First-principles data

Pt3Th (Cmcm), (130) surface by RPBE → Ead of O using RPBE -1.32 eV, CO adsorption energy using the revised PBE functional of Hammer, Hansen and Nørskov -1.25 eV, RPBE adsorption energy of O relative to that of CO -0.07 eV
Sc4RuCl6 (Pbam), (100) surface by r2SCAN+rVV10 → surface energy σ 0.25 J/m^2
LaThNiN (Cmcm) by LDA → magnetic moment per atom 0.00 Bohr magnetons per atom
PbHf3O8 (P2), (010) surface by r²SCAN → surface energy σ 1.22 J/m^2
Ru2CdPbO7 (Imma) by r²SCAN → maximum magnetic moment on an individual atom 1.23 Bohr magnetons, net magnetization 0.00 T, absolute value of the spin polarization at EF 0.00 %, ferromagnetic stabilization energy relative to the lowest competing magnetic order -69 meV per magnetic atom
Na2O (Fm-3m) by TDDFT on the F centre (PBE0, in an embedded cluster) → mean F-center absorption energy (TDDFT) 3.22 eV, position of the lowest-energy component of the F-center band from time-dependent DFT 3.22 eV, energy splitting ΔE of the F center's optical absorption band in TDDFT 0.00 eV
Mo3OHI5 (C2/c) by r²SCAN → E_exf 3.2 meV/Å^2
Mg7Al22O40 (C2) by r²SCAN → theoretical density 3.57 g/cc, energy relative to the most stable decomposition products 25 meV per atom, cohesive energy (E_coh) 6.21 eV/atom
Mo30CsSb12P24 (Pmm2) by r2SCAN+rVV10 → rigidity modulus 23 GPa, modulus of elasticity 60 GPa
zinc silicon nitride (Pca21) by r²SCAN → theoretical density 4.92 g/cc, energy relative to the most stable decomposition products -202 meV per atom, cohesive energy (E_coh) 4.89 eV/atom
TlTi6B11 (Pmmn) by r²SCAN → cell volume per atom 9.9 Å3/atom
BaSi4O9 (C2/m) by r²SCAN → cell volume per atom 14.6 Å3/atom